compound  case  theory  remark  quadrupole coupling C_Q of ⁷¹Ga [MHz]  field-gradient asymmetry η
amorphous InGaZnO4 of low density (5.53 g/cm³)  Ga atom (bonded to 4 O; 2.76 Å from the defect) at interstitial H (charge -1; as a hydroxyl; nearest metals Ga at 2.3 Å, Zn at 2.4 Å, Zn at 2.7 Å, Ga at 2.8 Å and In at 2.9 Å)  r²SCAN  such values missed their lab check; a learned potential made the glass; metals trap two of the electrons, and in HSE06 such forms are almost never as stable as charge +1  15.6  0.22